First-principles data

## SiH$_{2}$Cl$_{2}$ adsorbed on the β-Si$_{3}$N$_{4}$(0001) surface bearing 6.0 Cl and 6.0 NH groups per nm², non-dissociative adsorption, θ = 0.67 nm⁻²
r²SCAN+rVV10 results
shortest nonbonded distance from adsorbate Cl to surface Cl: 3.60 Å
largest change in Si-Cl bond length on adsorption: 0.003 Å
largest change in Si-H bond length on adsorption: -0.001 Å